Calculated properties

Within r²SCAN+U, the (0 1 0) face of ZnTaMo3O8 (P21) (remark: may be polar) is found to have a surface energy σ of 1.59 J/m^2.

Within r²SCAN+rVV10, the (10-11) face of Y4BiPdTe3 (R3m) is found to have a surface energy σ of 0.65 J/m^2.

Within r2SCAN, the (10-11) face of Ti4Sn5O18 (P321) is found to have a surface energy σ of 1.27 J/m^2.

The (3 1 1) face of DyGa2Sn14 (F-43m) was studied in r2SCAN, where its surface energy σ equals 0.61 J/m^2.